In4GeBi2Te (I-42m, #121) | PET-OMAD-S+D3(BJ) (machine-learned potential) (remark: without LO-TO splitting) | highest phonon wavenumber at q = 0 (without LO–TO splitting) 224 cm^-1
Mg2SnSiN4 (I-4, #82) | MACE-MPA-0 (machine-learned potential) (remark: without LO-TO splitting) | highest phonon wavenumber at q = 0 (without LO–TO splitting) 700 cm^-1
ScInB2N4 (P4/mmm) | DFT-PBEsol (remark: without LO-TO splitting) | highest phonon wavenumber at q = 0 (without LO–TO splitting) 747 cm^-1
Au2HgSiSeTe3 (P1, #1) | PET-OMAD-S (machine-learned potential) (remark: without LO-TO splitting) | highest phonon wavenumber at q = 0 (without LO–TO splitting) 392 cm^-1
HfZr3Ti3Sn (P3m1, #156) | PET-MAD-S 1.6 (machine-learned potential) (remark: without LO-TO splitting) | highest phonon wavenumber at q = 0 (without LO–TO splitting) 225 cm^-1
Y3Tl (Pm-3m, #221), +1.5% (111) biaxial strain | DFT-r2SCAN (remark: without LO-TO splitting) | highest phonon wavenumber at q = 0 (without LO–TO splitting) 168 cm^-1
V3Fe2Pt (P3m1, #156) | DFT-PBEsol (remark: without LO-TO splitting) | highest phonon wavenumber at q = 0 (without LO–TO splitting) 296 cm^-1
Mg14Si5O24 (Pbam), -1% biaxial strain in the (001) plane | DFT-PBEsol (remark: without LO-TO splitting) | highest phonon wavenumber at q = 0 (without LO–TO splitting) 1034 cm^-1